Calculated properties

- the reaction BHOC(CH3)(CHC(CH3)(O))* → acac* + BH* on Ru(0001), acac: acetylacetonate: optB88-vdW//rev-vdW-DF2 (remark: not checked against measurements) reaction energy (each species adsorbed separately) 0.48 eV